First-principles data

Task: estimate the RPBE//rev-vdW-DF2 result for CH2CHCH(ads) → CH2CHC(ads) + H(ads) on the Ir(111) surface (remark: not checked against measurements).
Answer: ΔE_rxn (species adsorbed separately) -0.17 eV

Q: What does r2SCAN give for Ni3In2S2 in #166 (r2SCAN structure)?
A: The resistivity–mean free path product for transport along a, constant-λ approximation is 16.3 ×10⁻¹⁶ Ω m², the ρλ along the c axis at constant λ is 36.3 ×10⁻¹⁶ Ω m² and the ρλ product (constant mean free path, from the direction-averaged conductivity) is 20.0 ×10⁻¹⁶ Ω m².

Task: estimate the harmonic transition-state theory on r2SCAN+rVV10//rev-vdW-DF2 result for MoO2Cl2(ads) → MoOCl2(ads) + O(ads) on the Mo(111) surface (remark: the same calculation in rev-vdW-DF2 missed its lab check on barriers; it probably has a faster way to split).
Answer: log10 of the rate constant of the forward reaction in s⁻¹ at 200 °C 6.5, log10 of the rate constant of the forward reaction in s⁻¹ at 300 °C 7.6, log10 of the rate constant of the forward reaction in s⁻¹ at 400 °C 8.5, lg(k_rev/s⁻¹) at 300 °C, site-normalised, unit coverages 5.7 and common logarithm of the reaction probability per molecule striking the surface from the gas at 300 °C 0.0

Task: estimate the r2SCAN-D4//ωB97X-D3(BJ) result for the ionizing electron–molecule collision e + Si(OH) → OH + Si⁺ + 2e in the gas phase (remark: not checked against measurements).
Answer: thermochemical threshold E_th(0 K) 13.27 eV

Task: estimate the r2SCAN result for an In atom (bonded to 6 O; 3.15 Å from the defect) at an O vacancy holding one H (charge -1; as H on metal; the missing O was bonded to 1 In, 1 Ga and 2 Zn; nearest metals In at 1.7 Å, In at 2.1 Å, Zn at 2.2 Å, Ga at 2.7 Å and Zn at 3.2 Å) in amorphous In-Ga-Zn-O (In:Ga:Zn = 1:1:2) (remark: such values missed their lab check, which had only other elements; a learned potential made the glass; metals trap two of the electrons, and in HSE06 such forms are almost never as stable as charge +1; includes a lasting rearrangement of the glass).
Answer: C_Q (e²qQ/h) of ¹¹⁵In -268 MHz and asymmetry parameter of the nuclear quadrupole interaction 0.75

Task: estimate the LAK on r2SCAN geometries result for an O atom (bonded to 2 In and 2 Ga; 3.30 Å from the defect) at an O vacancy holding two H (charge +2; as one H on metal and a hydroxyl; the missing O was bonded to 1 In, 1 Ga and 2 Zn; nearest metals Ga at 1.8 Å, Zn at 2.1 Å, In at 2.3 Å, Zn at 2.5 Å and Zn at 3.3 Å) in a-InGaZnO4 (cooling rate 270 K/ps) (remark: such values missed their lab check; a learned potential made the glass).
Answer: ¹⁷O NMR quadrupolar coupling parameter C_Q 2.46 MHz

Q: What does harmonic transition-state theory on r2SCAN+rVV10//rev-vdW-DF2 give for I atom transfer from adsorbed Al(C2H5)3I to the Al-terminated Al3Ti(110) surface, leaving Al(C2H5)3* (remark: the same calculation in rev-vdW-DF2 missed its lab check on barriers; only an estimate, as no saddle converged; a reactant or product has no intact minimum)?
A: The log10 of the rate constant of the forward reaction in s⁻¹ at 200 °C is 9.0, the log10 of the rate constant of the forward reaction in s⁻¹ at 300 °C is 9.8 and the log10 of the rate constant of the forward reaction in s⁻¹ at 400 °C is 10.3.

Task: estimate the HSE06 result for C_S point defect in suspended monolayer 1T-HfS2 (remark: the same atoms are lower as another defect; such sites, shapes and spins missed their lab check).
Answer: net spin magnetic moment (q = +2) 0.0 Bohr magnetons, d_NN(C–S), q = +2 1.71 Å, Bader (QTAIM) charge of the C atom, q = +2 -0.89 e, net spin magnetic moment (q = +1) 1 Bohr magnetons, d_NN(C–S), q = +1 1.81 Å and Bader (QTAIM) charge of the C atom, q = +1 -1.16 e

Q: What does RPBE + transition-state theory with a kT/h prefactor give for a Si dangling bond with back-bonds to two Si and one O near the interface between SiO2 and Si0.75Ge0.25(001) pseudomorphic to Si (0.7 Å into the Si0.75Ge0.25 from interface 2, total charge 0, reaction: Si-H → bare Si + H in a nearby bond) (remark: one path at one site in one model; the same calculation in HSE06 missed its lab check)?
A: The common logarithm of the forward rate coefficient in s⁻¹, with zero-point correction, at 125 °C is -19.7, the common logarithm of the forward rate coefficient in s⁻¹, with zero-point correction, at 400 °C is -6.2, the log10 of the ZPE-corrected reverse rate constant in s⁻¹ at 125 °C is 4.9 and the log10 of the ZPE-corrected reverse rate constant in s⁻¹ at 400 °C is 8.4.

Task: estimate the PBEsol result for interstitial aluminum (Al_i) in zincblende gallium arsenide (in the lowest form on its migration path) (remark: a rival form or path lies close; the same calculation in r2SCAN missed its lab check).
Answer: relaxation volume (charge state +1, electron reservoir at the VBM) 20.1 Å³ and Ω_rel for q = +1 with E_F at the conduction-band minimum 37.3 Å³

Q: What does PBEsol on r2SCAN geometries give for Rh_W substitutional defect in amorphous Ru46W28N26 (mean over sites) (remark: not checked against measurements; a learned potential made the glass; some hops differ from the host atom's; only 2 sites gave a value; sites were chosen for an easy hop of the host's atom)?
A: The E_b(solute–V_W), neighbouring pair, positive for attraction is 0.01 eV and the Q − Q_self for the vacancy hop, with W as the self-diffusing atom (barrier difference less binding) is -0.32 eV.

Q: What does r2SCAN+rVV10 give for wurtzite AlN:Y with 8.33% cation substitution and Y columns running along the c axis (stress-free, Al44Y4N48 cell)?
A: The mean atomic charge of Al from Bader analysis is 2.50 e, the mean atomic charge of Y from Bader analysis is 2.00 e and the mean atomic charge of N from Bader analysis is -2.45 e.

Task: estimate the scalar-relativistic r2SCAN result for an isolated pair of neutral Ga and Ge atoms (lowest electronic state found, the interaction energy over the bare nuclei's repulsion) (remark: not checked against measurements).
Answer: screening function Φ(R = 0.6 Å) 0.0364, screening function Φ(R = 0.7 Å) 0.0248, screening function Φ(R = 0.8 Å) 0.0166, screening function Φ(R = 0.9 Å) 0.0108, screening function Φ(R = 1 Å) 0.00715 and screening function Φ(R = 1.1 Å) 0.00483

Q: What does r2SCAN give for interstitial carbon (C_i) in Ru (ruthenium) in #194 (most stable site, C next to 6 Ru, C taken from diamond) (remark: this method missed its lab check on heats of solution)?
A: The E_sol (no ZPE) is 1.64 eV.

Q: What does r2SCAN+rVV10 give for W(CO)6 adsorbed on Ge(100)-(2×1), with one Cl on each dimer atom (coverage 0.78 per nm², intact)?
A: The E_def(surface) is 0.15 eV, the E_def(adsorbate) is 0.00 eV, the adsorbate-surface interaction energy relative to the deformed fragments is -0.65 eV and the dispersion component of the adsorption energy from the nonlocal correlation functional is -0.49 eV.

Q: What does B2GP-PLYP-D3(BJ)//ωB97X-D3(BJ) give for the gas-phase dissociation GaH2Me → GaH2 + CH3 (remark: not checked against measurements)?
A: The bond dissociation energy at 0 K is 3.18 eV.

Q: What does ωB97M-V/C-PCM//B3LYP-D4 give for the aqueous cleavage of the Ge-O bond of Ge(OH)3-OGe(OH)3 (a cluster model of GeO2) by NH2OH (by its O) (3 further explicit waters, etchant at 1 mol/L, associative path) (remark: this method missed its lab check)?
A: The Δ‡G at 25 °C (greatest increase from the reactants or any preceding local minimum) is 54.9 kJ/mol and the log10 of the reaction rate per bond in 1/s from the Eyring equation at 25 °C with 1 M etchant is 3.2.

Q: What does binary-encounter-Bethe (BEB) theory on Hartree-Fock orbitals with an ωB97M-V threshold give for gaseous MnBr(CO) (name: bromo(carbonyl)manganese) (remark: not checked against measurements; Hartree-Fock's electronic state may differ from DFT's)?
A: The maximum total electron ionization cross section σ_max is 9.72 Å² and the peak position of the electron-impact ionization cross section is 74 eV.

Q: What does r2SCAN-D4//ωB97X-D3(BJ) give for the homogeneous gas reaction in which PtCl2(CO)2 and AlI3 swap ligands to yield PtClI(CO)2 and AlClI2 (remark: not checked against measurements)?
A: The H(products) − H(reactants) at 298 K is -45.1 kJ/mol.

Q: What does B2GP-PLYP-D3(BJ)//ωB97X-D3(BJ) give for the gas-phase dissociation NtBu → tBu + N (parent molecule: tert-butylnitrene) (remark: not checked against measurements)?
A: The bond dissociation energy at 0 K is 2.97 eV.

Q: What does HISS give for self-trapped holes (a peroxide at charge +2) in amorphous In-Ga oxide (In:Ga = 1:1) (on atoms within a few Å of an O site at the top of the valence band, originally bonded to Ga at 1.88 Å, In at 2.06 Å, In at 2.08 Å) (remark: a learned potential made the glass; not checked against measurements, and a related check on crystals missed; a single hole may be bound too weakly; one site in one model)?
A: The effective correlation energy U is -0.21 eV.

Q: What does PBEsol give for monoclinic (P21/c) HfO2 with Sr on 3.12% of the cation sites and compensating vacancies on 1.56% of the O sites (clamped to the polar phase's (001) plane at 0% biaxial strain, in its own lowest orientation, one quasi-random Hf31SrO63 cell) (remark: not checked against measurements)?
A: The pseudocubic short-axis length is 5.023 Å, the b_pc (a_pc ≤ b_pc ≤ c_pc) is 5.240 Å and the largest of the three pseudocubic cell lengths is 5.274 Å.

Task: estimate the transition-state theory on r2SCAN+rVV10 result for the reaction Ru(chd)(CO)3 → Ru(chd)(CO)2* + CO* (Ru(chd)(CO)3 = tricarbonyl(1,3-cyclohexadiene)ruthenium) at a full inhibitor layer of pyridine (bound by pyridine → C5H4N* + ½ H2; 4.5 per nm²), less one molecule per cell, on clean TiN (100) facet (1.78 nm² cell, gas at 10 Pa) (remark: not checked against measurements; with estimated vibrations).
Answer: Arrhenius activation energy for reaction from the adsorbed state (250 °C) 1.55 eV, log₁₀ of the Arrhenius prefactor for the surface reaction starting from the adsorbed state, in s⁻¹, at 250 °C 11.3, base-10 logarithm of the unimolecular rate constant from the adsorbed state in s⁻¹ at 250 °C -3.6, log10 of the rate constant of the reverse reaction in s⁻¹ at 250 °C 3.7 and log10 of the one-way (forward) rate per site in s⁻¹ at 250 °C, with no reverse reaction -13.1

Q: What does rev-vdW-DF2 give for the reaction Al(CH3)2(Cp)* → Al(CH3)(Cp)* + CH3* on Al/Ni-terminated NiAl(110)?
A: The Al-C bond length in the transition state (breaking bond) is 2.62 Å, the magnitude of the imaginary vibrational wavenumber at the saddle point, slab kept rigid is 100 cm⁻¹, the Bader charge on the adsorbate in the transition state (net) is -0.15 e and the E_ZPE(TS) − E_ZPE(IS) is 0.02 eV.

Task: estimate the PBEsol result for the coincidence interface of Si-terminated CoSi2(111) with N-terminated wurtzite AlN(000-1) (matched at 9:13 surface cells, rotated by 13.9°, AlN strained by 0.7% and 0.7%) (remark: the same calculation in r2SCAN missed its lab check; an idealized interface; depends a little on the partner's thickness).
Answer: work of adhesion, W_ad 3.56 J/m²

Q: What does r2SCAN+rVV10//rev-vdW-DF2 give for CH3CC* on Al-terminated θ-CuAl2(001) (remark: the same calculation in rev-vdW-DF2 missed its lab check; the surface itself rearranges)?
A: The energy of formation from CH4(g) and H2(g) is 4.10 eV.

Task: estimate the r2SCAN with HSE06 band edges result for interstitial chromium (Cr_i) in zincblende Ge0.5Si0.5 (in the growth that favours it most, with chemical potentials relative to the elements of -0.79 eV for Cr) (remark: a lower state may be missing; not checked against measurements).
Answer: defect formation energy at the valence band maximum (q = +1) 2.23 eV, defect formation energy at the valence band maximum (q = 0) 3.16 eV, defect formation energy at the valence band maximum (q = -1) 4.36 eV and defect formation enthalpy with the Fermi energy at midgap 2.78 eV

Task: estimate the RPBE + harmonic transition-state theory on rescaled r2SCAN geometries and vibrations result for diffusion of interstitial chlorine in TaC (tantalum carbide) in #225 (at rest Cl takes a site of C and pushes that atom out) (remark: not checked against measurements; the small cell strains the interstitial, raising its energy; the small cell strains the saddle, raising its energy; a lower path may have been missed; most of the impurity would be trapped at vacancies, so a measured diffusivity would be lower).
Answer: log₁₀ D (D in m²/s) at 100 °C -52.1, log₁₀ D (D in m²/s) at 400 °C -32.2, log₁₀ D (D in m²/s) at 800 °C -23.0, Arrhenius activation energy E_a of diffusion at 400 °C 3.30 eV and log₁₀ of the diffusivity prefactor in m²/s at 400 °C -7.4

Task: estimate the CCSD(T)//ωB97X-D3(BJ) result for the homogeneous gas reaction in which TiI4 and Al(CH3)3 swap ligands to yield Ti(CH3)I3 and Al(CH3)2I (remark: not checked against measurements).
Answer: H(products) − H(reactants) at 298 K 2.1 kJ/mol

Task: estimate the RPBE-D3//r2SCAN+rVV10 result for SiMeCl3 adsorbed on hydroxylated monoclinic HfO2(-111), with 2.3 terminal OH and 2.3 bridging OH per nm² (coverage 0.76 per nm², reacted: split into SiCH3Cl2 (on Hf and O) and Cl (on Hf), 1 Si-Cl bond opened) (remark: not checked against measurements; other products may be lower).
Answer: adsorption energy with surface reaction, referenced to the gas-phase molecule (exothermic negative) -1.95 eV

Task: estimate the CCSD(T)//PBE0-D3(BJ) result for the gas-phase reaction Cu(NEtMe) → CuH + MeN=CHMe (remark: not checked against measurements).
Answer: molar enthalpy of reaction, Δ_rH_m, at 298 K 59.9 kJ/mol

Task: estimate the HSE06 result for O-deficient site (V_O) with added H close to the a-HfO2/a-InGa3Zn2O8 interface (1.0 Å into the amorphous HfO2 from interface 1) (remark: one site in one model; the passivant doesn't stay bonded at the defect).
Answer: M_tot (spin) for charge state +3 0.00 Bohr magnetons, shortest bond distance from the H atom, to a neighbouring O, charge state +3 0.979 Å and IAO-based partial atomic charge on H at total charge +3 0.39 e